First-principles data

crystal  case  functional  remark  result
tetragonal (P42/nmc) Hf0.5Zr0.5O2 with Ce on 6.25% of the cation sites  clamped to the polar phase's (001) plane at -3% biaxial strain, in its own lowest orientation, one quasi-random Hf15Zr15Ce2O64 cell  PBEsol  not checked against measurements  average ion-clamped dielectric constant ε<sub>∞</sub> 5.55
H/Si(100)-(2×1) (1 ML, one H per dimer atom)  O atom (in CO2; bonded to C) of reacted CO2 (inserted into a surface Si-Si bond), surface coverage 0.85 nm⁻²  r2SCAN ΔSCF on r2SCAN+rVV10 geometries  other products may be lower; less sure, as electrons probably drifted into a level that the hole pulls down  E<sub>B</sub>(O 1s) (adsorbate-free surface E<sub>vac</sub> = 0, calibrated to one experimental line) 535.68 eV